Simulation summary

Crystal, System, Method, Remark, IR intensity per cell with the field normal to the surface [km/mol]
β-Si₃N₄(0001) with 6.0 NH₂/nm² and 6.0 NH/nm², "band of the scissor of NH2 bonded to Si (3 modes per cell) at the reacting site before the step N-H* + Ru(EtCp)(dmpd) → N-Ru(EtCp)* + Hdmpd (dmpd = 2,4-dimethylpentadienyl), cell area 1.5 nm²", PBEsol, not checked against measurements, 88
clean Si(001)-(2×1) surface, "band of the bend of GeH bonded to three Si (2 modes per cell) at the reacting site after the step PH3(g) → PH2* + H* (at the two atoms of one dimer (bare Si and bare Ge)), cell area 2.4 nm²", r2SCAN+rVV10, not checked against measurements; the product may have lower forms, 0.0
bare Ru(0001), "band of the skeletal bend at O bonded to Al, C and Ru (mixed with the skeletal bend at Al bonded to C, O and three Ru; rock of CH3 bonded to C; the lower in wavenumber of 2 such; one mode per cell) at the reacting site after the step AlMe2(OiPr) → AlMe(OiPr)* + Me*, 1.0 nm² cell", rev-vdW-DF2, not checked against measurements; the product may have lower forms, 2.0
α-cristobalite SiO2(101) with 4.9 single silanols per nm², "band of the wag of CH2 bonded to C and Ru (mixed with the bend of OH bonded to Si; the lower in wavenumber of 2 such; one mode per cell) at the reacting site after the step O-H* + Ru(EtCp)(dmpd) → O-Ru(dmpd)* + EtCpH (dmpd = 2,4-dimethylpentadienyl), 1.6 nm² cell", r2SCAN+rVV10, not checked against measurements; the product may have lower forms, 0.0
amorphous InGaZnO₄ with a surface OH density of 6.9 nm⁻², "band of the bend of OH bonded to Al, Ga and In (the lower in wavenumber of 2 such; one mode per cell) at the reacting site after the step O-H* + O-AlMe2* → (O)2AlMe* + CH4 (earlier: AlMe3 monomer binds at O-H and loses Me as CH4), cell area 1.2 nm²", r2SCAN+rVV10, "not checked against measurements; one small patch, and a learned potential made the glass; noisy force constants; the product may have lower forms", 1.4
MgO(111) hydroxylated to 13.1 bridging OH per nm², "band of the C-H stretch of CH3 bonded to N (the highest in wavenumber of 3 such; 3 modes per cell) at the reacting site after the step O-H* + Hf(NMe2)4 → O-Hf(NMe2)3* + HNMe2, cell area 0.9 nm²", r2SCAN+rVV10, not checked against measurements; the product may have lower forms, 9.9
amorphous Al2O3 with 7.2 OH per nm², "band of the bend of OH bonded to two Al (the 2nd highest in wavenumber of 3 such; one mode per cell) at the reacting site before the step O-H* + HfCl4 → O-HfCl3* + HCl, 1.1 nm² cell", PBEsol, "not checked against measurements; one small patch, and a learned potential made the glass; other bonds also changed, which the equation doesn't show", 38
pristine Mo(110) slab, "band of the antisymmetric deformation of CH3 bonded to three Mo (the higher in wavenumber of 2 such; one mode per cell) at the reacting site after the step InMe3 → InMe2* + Me*, cell area 1.1 nm²", r2SCAN+rVV10, not checked against measurements; the product may have lower forms, 0.3